First-principles data

Crystal  Symmetry  System  Functional  Remark  Result
reaction Si2H6* → 2 SiH3* on Si-terminated tetragonal MoSi2(112) precovered with 7.3 O per nm²  -  1.24 nm² of surface per periodic cell  RPBE//rev-vdW-DF2  not checked against measurements; the surface itself rearranges; the layer rearranges into a lower form than its reference; the layer has a lower arrangement that the search missed; may include a further rebuilding of the surface  reaction energy for separately adsorbed reactants and products -1.64 eV
NH3 on hydroxylated β-phase Ga2O3(010), 5.8 terminal and 5.8 bridging OH per nm²  -  not dissociated, surface concentration 0.73E14 cm-2  RPA@PBEsol//r2SCAN+rVV10  not checked against measurements  energy of adsorption, negative when adsorption is favorable -1.01 eV
CH2CHCHCHO* + O* -> CH2CHCHCO* + OH* on Ru (0001)  -  -  r2SCAN+rVV10//rev-vdW-DF2  not checked against measurements  reaction energy for separately adsorbed reactants and products 0.45 eV
α-cristobalite SiO2(101) surface with 4.9 single silanol groups per nm²  -  surface O atom (bonded to H and Si, and to Hf of the adsorbate; 0.2 Å below the adsorbate-free surface's top heavy atom) beside the adsorbed product of the step B-O-H* + Hf(NMe2)4 → B-O-Hf(NMe2)3* + HNMe2 (earlier: BCl3 binds at O-H and loses Cl as HCl, then H2O replaces the grafted group's Cl with OH, releasing HCl (twice)), 0.61 nm⁻² coverage  r2SCAN on r2SCAN+rVV10 geometries  the product may have lower forms  atoms-in-molecules (AIM) charge on O in the ground state -1.49 e; Bader charge of O with the core hole (hole charge included) -1.09 e
Si-Si oxidation in SiH(SiH3)2-SiH3 (Si cluster model) by aqueous H2O2 + HF  -  extra explicit H2O: 3, etchant: 1 M and preassociated, oxidation: multistep  r2SCAN-D4/SMD//B3LYP-D4  this method missed its lab check; the change with temperature is unreliable  log10 of the reaction rate per bond in 1/s from the Eyring equation at 80 °C with the preassociated etchant complex at 1 M -2.7
pair of neutral Sc and As atoms in vacuum  -  state: lowest found, energy reference: free atoms  scalar-relativistic LDA  not checked against measurements  interatomic potential at 1.2 Å 43.20 eV; interatomic potential at 1.3 Å 27.33 eV; interatomic potential at 1.4 Å 16.95 eV; interatomic potential at 1.5 Å 9.827 eV; interatomic potential at 1.6 Å 5.066 eV; interatomic potential at 1.8 Å -0.744 eV
vacant O site near the interface of the HfO2/SiO2 stack on the (110) face of Si  -  amorphous HfO2 side of the first SiO2/HfO2 boundary, interface 2, depth 0.9 Å, site coordinated to 3 Hf  DFT-HSE06  one site in one model; a metastable level; a lower structure may be missing; this method missed its lab check  (+2/+1) charge transition level above the Si VBM 0.95 eV; (+2/+1) charge transition level below the CBM of Si 0.18 eV; (+2/+1) charge transition level above the VBM of amorphous SiO2 4.66 eV; depth of the (+2/+1) defect level below the conduction band edge of amorphous SiO2 2.81 eV; (+2/+1) charge transition level above the VBM of amorphous HfO2 3.78 eV; depth of the (+2/+1) defect level below the conduction band edge of amorphous HfO2 1.78 eV
a-SiC:H with 42 at.% H (modeled as Si40C44H60)  -  reaction Si-Si + NH3 → Si-NH2 + H-Si of one molecule with one Si-Si bond, single representative site, bond length 2.31 Å, nearest neighbors 1 H, 2 C and 1 Si for the attacked Si and 2 C and 2 Si for the leaving Si, whose other bonds lie at 103°, 113° and 114° to the breaking bond  transition-state theory on r2SCAN+rVV10  not checked against measurements; the glass is a bond-switching model; other bonds change too; no tunnelling or back reaction  decadic logarithm of the kinetic prefactor in s⁻¹ with the zero-point vibrational term at 25 °C 14.2; log10 of the first-order rate constant in s⁻¹ at 400 °C for a molecule adjacent to the bond -9.4; common logarithm of the rate per bond in s⁻¹ at sorption equilibrium with 1 bar of gas at 400 °C -16.2; decadic logarithm of the kinetic prefactor in s⁻¹ with the zero-point vibrational term at 400 °C 12.9; log10 of the first-order rate constant in s⁻¹ at 900 °C for a molecule adjacent to the bond -0.3; common logarithm of the rate per bond in s⁻¹ at sorption equilibrium with 1 bar of gas at 900 °C -6.9
rearranged form of bare monoclinic HfO2(001), after replacing 0.9 O per nm² by 2 F each  -  reaction O(surface) + 2 HF(g) → 2 F(surface) + H2O(g), 1.05 nm² cell  rev-vdW-DF2//r2SCAN+rVV10  not checked against measurements; a rebuilt layer, which a real surface needn't reach  mean energy change of the reaction on going from zero to this coverage -2.86 eV
C on Si's site near the interface of SiO2 on the polar faces of 4H-SiC  -  3.2 Å into the 4H-SiC from interface 1, the Si face, (0001), of 4H-SiC against SiO2, at a site bonded to 4 C  TASK  one site in one model; one charge is only metastable; the same calculation in HSE06 missed its lab check  Fermi level above the 4H-SiC VBM at which charge states +1 and 0 have equal formation energy -0.44 eV
MgO (magnesium oxide)  Fm-3m  under (110)[1-10] shear, all other stress components relaxed  DFT-r2SCAN  -  true shear stress at a shear strain of 1.4% 1.55 GPa; true shear stress at a shear strain of 3.5% 3.84 GPa; true shear stress at a shear strain of 7% 7.40 GPa; true shear stress at a shear strain of 10.5% 10.4 GPa; true shear stress at a shear strain of 14% 12.8 GPa
pristine Rh(111)  -  O atom (in O3Ru; bonded to Ru) of reacted RuO4 (split into O3Ru (on Rh) and O (on Rh)), 1.01 nm⁻² coverage  r2SCAN ΔSCF on r2SCAN+rVV10 geometries  its lab check passed, but had no case like this; other products may be lower  O 1s XPS peak position on a Fermi-referenced binding-energy scale calibrated with one measured line 529.25 eV
pristine W(110)  -  ordered monolayer of the thiol C11H24OS (R-SH → RS* + ½ H2, R = 11-hydroxyundecyl), surface density 4.72 molecules per nm², 1 in each cell  BEEF-vdW on rev-vdW-DF2 geometries  this kind of calculation missed its lab check; such changes were mostly too negative  ΔΦ -2.84 eV
an isolated pair of neutral Bi atoms  -  lowest electronic state found, classical scattering by the repulsive part of the potential, Bi striking Bi at rest, by laboratory energy  scalar-relativistic r2SCAN  not checked against measurements  nuclear stopping cross section at 200 eV 658 eV Å²; nuclear stopping cross section at 600 eV 1320 eV Å²; nuclear stopping cross section at 2000 eV 2620 eV Å²; nuclear stopping cross section at 6000 eV 4480 eV Å²
shorted ferroelectric capacitor with P4mm PbTiO3(001) meeting the terminal Ir plane of IrAl(001) at both interfaces  -  ferroelectric thickness 17 cation layers, PbO terminal planes, CsCl-structure IrAl contacts strained to match the film, ideally abrupt interfaces, one domain  HSE06 band edges on the r2SCAN+rVV10 line-up  this method missed its lab check; the electrode is strained by up to 8.3%; sensitive to the k-mesh  electron SBH at the interface on the tail side of the polarization vector 1.28 eV; φBn at the interface where P points from the film into the electrode 1.28 eV; φBp at the interface where P points from the electrode into the film 1.65 eV; hole barrier Φh at the interface with positive bound polarization charge 1.65 eV
adsorbed CCHCHCCHCC on Mo(110)  -  -  RPBE//rev-vdW-DF2  the same calculation in rev-vdW-DF2 missed its lab check  E_form using CH4 gas and H2 gas as references 8.03 eV
K3Hg11  Immm  r²SCAN geometry, a < b < c setting  r2SCAN + Boltzmann transport with a constant mean free path  this method missed its lab check; the mean Hall coefficient's sign depends on the scattering that is assumed; the bands' parts of the mean Hall coefficient nearly cancel, so unequal scattering could change even its sign  ordinary Hall coefficient R0 at 295 K in a weak field parallel to a (negative for electron-like carriers) -6.14 ×10⁻¹⁰ m³/C; ordinary Hall coefficient for B ∥ b and ωcτ ≪ 1 at 295 K (RH < 0 for electrons) 7.16 ×10⁻¹⁰ m³/C; initial slope dρ_H/dB of the ordinary Hall resistivity at 295 K for B ∥ c (negative if electron-like) 2.68 ×10⁻¹⁰ m³/C; direction-averaged initial slope dρ_H/dB of the ordinary Hall resistivity at 295 K (negative if electron-like) 1.24 ×10⁻¹⁰ m³/C
gas-phase oxidative addition Ru(PhEt) + H2O → RuH(PhEt)(OH)  -  PhEt: ethylbenzene  ωB97M-V//ωB97X-D3(BJ) (ωB97X-V for some structures)  -  Eckart tunnelling correction κ at 100 °C for the highest transition state in the singlet channel 2.4; Eckart tunnelling correction κ at 200 °C for the highest transition state in the singlet channel 1.7; Eckart tunnelling correction κ at 300 °C for the highest transition state in the singlet channel 1.4; Eckart tunnelling correction κ at 400 °C for the highest transition state in the singlet channel 1.3
the gas-phase dissociative ionization e⁻ + SnF4(PH3) → SnF3(PH3) + F⁺ + 2 e⁻  -  -  r2SCAN-D4//ωB97X-D3(BJ)  not checked against measurements  0 K thermochemical threshold energy 22.16 eV
amorphous InGaZnO4 of low density (5.24 g/cm³)  -  O atom (bonded to 2 Ga and 1 Zn; 3.53 Å from the defect) at interstitial H (charge -1; as a hydroxyl; nearest metals Ga at 2.3 Å, Zn at 2.6 Å, Ga at 2.7 Å, Ga at 3.0 Å and In at 3.6 Å)  DFT-r2SCAN  such values missed their lab check; a learned potential made the glass; metals trap two of the electrons, and in HSE06 such forms are almost never as stable as charge +1  ¹⁷O NMR quadrupolar coupling parameter C_Q 5.26 MHz; asymmetry parameter η of the electric field gradient tensor 0.87
GaN (P63mc) with Se on 1.39% of the N sites (6.1×10²⁰ cm⁻³)  -  periodic array of neutral dopants, at the undoped r2SCAN lattice, no spin-orbit coupling  TASK on r2SCAN geometries  not checked against measurements  number of free electrons per dopant atom 1
amorphous Ga-Zn-O with Ga:Zn = 1:2  -  O atom (bonded to 2 Ga and 2 Zn; 2.81 Å from the defect) at an O vacancy holding one H (charge -1; as H on metal; the missing O was bonded to 2 Ga and 2 Zn; nearest metals Ga at 1.8 Å, Zn at 2.6 Å, Zn at 2.8 Å, Zn at 3.3 Å and Zn at 3.4 Å)  LAK on r2SCAN geometries  such values missed their lab check; a learned potential made the glass; metals trap two of the electrons, and in HSE06 such forms are almost never as stable as charge +1; includes a lasting rearrangement of the glass; the sign means little, as η is near 1  ¹⁷O NMR quadrupolar coupling parameter C_Q -2.45 MHz
inward diffusion of N at the Si-terminated MnP-type RhSi(011) surface  -  axes b < a < c, 1.3 N atoms/nm², from its most stable site on the surface to that up to 2.15 Å deep  r2SCAN+rVV10 + harmonic transition-state theory on rescaled rev-vdW-DF2 geometries and vibrations  not checked against measurements  log10 of the rate coefficient in 1/s at 200 °C -6.6; log10 of the rate coefficient in 1/s at 300 °C -3.2; log10 of the rate coefficient in 1/s at 400 °C -0.8
amorphous MoO3 with 4.1 OH per nm² (a model of molybdenum's native oxide) versus amorphous Si3N4 with 4.3 NH2 and 4.3 NH per nm²  -  initial uptake of MoF6 with no inhibitor, precursor at 10 Pa  transition-state theory on HSE06-D3(BJ)//r2SCAN+rVV10 (no better than guessing on published processes)  r2SCAN+rVV10 missed its lab check on sticking probabilities; first steps on ideal surfaces, not a film's selectivity; one patch of a glass that a learned potential made; the limits are for a further step that takes 1 s or no time; the slab has a lower form; this approach missed its lab check on selectivity; uptake on oxidised Mo is rough  lower limit of log10 of the uptake rate on oxidized Mo over that on Si3N4 at 250 °C -11.2; lower limit of log10 of the uptake rate on oxidized Mo over that on Si3N4 at 400 °C -8.4; lower limit of log10 of the uptake rate on oxidized Mo over that on Si3N4 at 550 °C -6.6; upper end of the estimated range of log10 of the oxidized Mo to Si3N4 uptake rate ratio at 250 °C -6.5; upper end of the estimated range of log10 of the oxidized Mo to Si3N4 uptake rate ratio at 400 °C -4.6; upper end of the estimated range of log10 of the oxidized Mo to Si3N4 uptake rate ratio at 550 °C -3.3